Simulation summary

InGaZnO4 in a low-density amorphous state at 5.53 g/cm³, Zn atom (bonded to 4 O; 3.32 Å from the defect) at an O vacancy holding one H (charge +1; as H on metal; the missing O was bonded to 1 Ga and 2 Zn; nearest metals Zn at 2.1 Å, Ga at 2.2 Å, Zn at 2.5 Å, Zn at 3.3 Å and Ga at 3.8 Å) by DFT (r2SCAN) (remark: such values missed their lab check; a learned potential made the glass; includes a lasting rearrangement of the glass) → quadrupole coupling C_Q of ⁶⁷Zn 28.6 MHz, field-gradient asymmetry η 0.80
a-SiO2 (4.1 OH/nm²), reaction OH* + triazole → C2H2N3* + H2O (triazole = 1,2,4-triazole), 1.45 nm² cell, gas at 10 Pa by transition-state theory on optB88-vdW//r2SCAN+rVV10 (remark: not checked against measurements; one patch of a glass that a learned potential made; the slab has a lower form) → Arrhenius activation energy of desorption of the gaseous product (250 °C) 0.64 eV, log10 of the rate constant of desorption of the gaseous product in s⁻¹ (250 °C) 9.2